Compound; Space group; Method; Calculated lowest direct bandgap [eV]
HgZnS2; Pmc2_1; hybrid DFT (HSE06); 1.642
Ca4P2IBr; P2/m; LC-ωPBE; 6.965